Simulation summary

PBEsol run on orthorhombic Sr3SiCl2 [Immm] finished: V/N = 29.8 Å3/atom